BEEF-vdW predicts that Cu5AgO2 in Cm (remark: doubtful: the cell and its end members may not have kept one structure) has an energy of mixing from Ag3O and Cu3O in the P-31m structure of 7.712 meV/atom.